DFT results

| Compound | Space group | Method | Remark | Formation energy [eV atom⁻¹] | lab value |
|---|---|---|---|---|---|
| monoclinic Na3HClF | C2/m | r²SCAN | - | -1.70 | - |
| rhombohedral Ga3B2P3Sb2 | R3m | r²SCAN | - | -0.03 | - |
| hexagonal GaCuPdY3Mg3 | P-6 | LDA | doubtful: it includes the strain energy of another functional's geometry | -0.46 | - |
| monoclinic PtZrSSe3 | Cm | r2SCAN+rVV10 | doubtful: it includes the strain energy of another functional's geometry | -0.96 | - |
| In8P5As2Sb | Amm2 | PET-OMat-S (machine-learned potential) | - | -0.20 | - |
| CsRb3Au4 | R-3m | r²SCAN | - | -0.32 | - |
| orthorhombic RuNb3 | Immm | r²SCAN | - | -0.23 | - |
| monoclinic PbSnNb | Cc | HSE | - | -0.04 | - |
| hexagonal Y2TeS | P63/mmc | r²SCAN | - | -1.97 | - |
| B20 NiSi | P213 | LDA | doubtful: it includes the strain energy of another functional's geometry | -0.49 | NiSi (Pnma): formation enthalpy -20.5 kcal/mol, or -0.444 eV/atom (298 K) |
| orthorhombic Ta3C2N | Ama2 | GGA-PBEsol | - | -0.58 | - |
| orthorhombic V2TaSi6 | C222 | PET-OMAD-S (machine-learned potential) | - | -0.57 | - |
| Cu4Ge2SeSTe4 | Cm | GGA-PBEsol | - | -0.11 | - |
| orthorhombic CuZr3N | Cmcm | PET-OMAD-S (machine-learned potential) | - | -0.94 | - |
| orthorhombic AlGa2PtLa | Imm2 | GGA-PBEsol | - | -0.87 | - |
| orthorhombic Zn6AgPt5 | Cmmm | r²SCAN | - | -0.53 | - |
| orthorhombic InZnSr3 | Cmcm | HSE | doubtful: it includes the strain energy of another functional's geometry | -0.25 | - |
| TiMnS4 | P2/m | r2SCAN+rVV10 | - | -1.21 | - |
| monoclinic RuNa5O4 | C2/m | r²SCAN | - | -1.47 | - |
| rhombohedral Ti2ScLaO6 | R3 | r2SCAN+rVV10 | doubtful: it includes the strain energy of another functional's geometry | -3.49 | - |
| Mg6LaCu2 | P4/mmm | AM05 | doubtful: it includes the strain energy of another functional's geometry | -0.03 | - |
| tetragonal Sn2CdBeAs4 | I-42m | GGA-PBEsol | - | -0.12 | - |
| tetragonal MgCaSi2P4 | I-4 | PET-OMat-S (machine-learned potential) | - | -0.51 | - |
| orthorhombic In4CuLiP2S4 | Pmn21 | r²SCAN | - | -0.71 | - |